Computed values

Formula	Space group	Theory	Remark	Formation energy [eV per atom]
Ag3Cu2NiSn2	Amm2	r2SCAN meta-GGA	doubtful: it includes the strain energy of another functional's geometry	0.10